DFT results

At the r2SCAN+U level, NiKO2 (space group #12) shows a density of 3.14 g/cm³ and an energy above competing phases of -1 meV/atom.
According to r2SCAN+D4, NOCl (space group #62) has a density of 1.89 g/cm³ and an energy above competing phases of 116 meV/atom.
According to r2SCAN+U, Cr3F7 (space group P21/m) has a density of 3.70 g/cm³ and an energy above competing phases of 27 meV/atom.
According to r2SCAN+rVV10, CdPo (space group #216) has a density of 7.08 g/cm³, an energy above competing phases of -179 meV/atom and a cohesive energy of 2.19 eV/atom. As measured, it has a density of 7.2 g/cm³ (sphalerite).
According to r2SCAN+rVV10, Al2Ge2O7 (space group #162) has a density of 3.76 g/cm³, an energy above competing phases of 113 meV/atom and a cohesive energy of 5.69 eV/atom.
At the DFT (r2SCAN) level, WB5 (space group #187) shows a density of 8.02 g/cm³, an energy above competing phases of 31 meV/atom, a cohesive energy of 6.66 eV/atom and a states at Fermi level of 0.17 per eV per atom.
According to DFT (r2SCAN), Fe5Si2P (space group #140) has a density of 6.59 g/cm³, an energy above competing phases of 158 meV/atom, a cohesive energy of 4.63 eV/atom and a states at Fermi level of 0.61 per eV per atom.
At the r2SCAN+rVV10 level, YZn3P3 (space group R3m) shows a density of 4.71 g/cm³, an energy above competing phases of -20 meV/atom and a cohesive energy of 3.60 eV/atom.
According to DFT (r2SCAN), VMgO2 (space group #166) has a density of 4.67 g/cm³, an energy above competing phases of 10 meV/atom and a cohesive energy of 5.62 eV/atom.
According to DFT (r2SCAN), TcP3 (space group #11) has a density of 5.31 g/cm³, an energy above competing phases of 239 meV/atom, a cohesive energy of 4.39 eV/atom and a states at Fermi level of 0.35 per eV per atom.
According to r2SCAN+rVV10, TiKBr3 (space group #194) has a density of 3.72 g/cm³ and a cohesive energy of 3.66 eV/atom.
According to DFT-PBE, La2Al2Br (space group R-3m) has a density of 4.93 g/cm³, an energy above competing phases of -15 meV/atom, a cohesive energy of 4.24 eV/atom and a states at Fermi level of 0.41 per eV per atom.